Computed values

When trigonal ZrPCl in P3m1 (+0.8% biaxial strain in the (0001) plane) is calculated with GW (G₀W₀@PBE), the calculated energy band gap is 2.4 eV.
When a 2D sheet of MgP₂SnS₆ is calculated with DFT-PBEsol, the electron effective mass is 0.69 m0.